DFT results

Q: What does r2SCAN+U give for NiPtO3 (R-3, no. 148)?
A: The shear modulus is 79 GPa and the Young's modulus is 210 GPa.

Task: estimate the r2SCAN+rVV10 result for AgNO3 phase II.
Answer: shear modulus 10 GPa and Young's modulus 27 GPa

Q: What does DFT-r2SCAN give for Cs2Ba4Sc20Hf2Ge6N17 (I4/mmm, no. 139)?
A: The shear modulus is 42 GPa and the Young's modulus is 100 GPa.

Q: What does DFT-r2SCAN give for Hf5SiN3 (P6_3mc, no. 186)?
A: The shear modulus is 127 GPa and the Young's modulus is 317 GPa.